crystal & space group & functional & E$_{form}$ [eV/atom] \\
\hline
trigonal ordered W$_{0.5}$Mo$_{0.5}$S$_{0.5}$SeTe$_{0.5}$ & P3m1, no. 156 & SCAN+rVV10 & -0.5 \\
tetragonal PdFe$_4$Mn$_5$ & P4/mmm, no. 123 & WC & 0.1 \\